DFT results

[r2SCAN on r2SCAN+rVV10 geometries] a free-standing (-101) film of 8 cation layers cut from monoclinic (P21/c) ZrO2, with 3 HF taken up on each face per 35 Å² cell (remark: not checked against measurements; sensitive to the arrangement of H): magnitude of the difference between its faces' vacuum levels = 0.00 eV